HSE06 gives cubic Hf<sub>2</sub>PdIr [Fm-3m] (remark: doubtful) a mean Fermi velocity of 5.249 10⁵ m/s.
rev-vdW-DF2 predicts that tetragonal Y<sub>2</sub>PdAg [P4/mmm] (remark: doubtful) has a mean Fermi velocity of 4.635 10⁵ m/s.
HISS gives NiAs-type ScTe [P63/mmc] (-1% biaxial strain in the (11-20) plane) (remark: doubtful) a mean Fermi velocity of 5.072 10⁵ m/s.
HSE06 gives rhombohedral Hf<sub>2</sub>ZnN [R-3m] ((0001) biaxial strain, ε = -1.2%) (remark: doubtful) a mean Fermi velocity of 5.881 10⁵ m/s.
rev-vdW-DF2 predicts that orthorhombic Pd<sub>3</sub>Zn [Pmmm] has a mean Fermi velocity of 2.948 10⁵ m/s.
GW (G₀W₀@PBEsol) gives CuLi [Pm-3m] (remark: doubtful) a mean Fermi velocity of 9.113 10⁵ m/s.
optB88-vdW predicts that InAgAs2 [P2/m] (remark: doubtful) has a mean Fermi velocity of 6.580 10⁵ m/s.
HSE06 predicts that V2CuSi [P4/mmm] (remark: doubtful) has a mean Fermi velocity of 5.101 10⁵ m/s.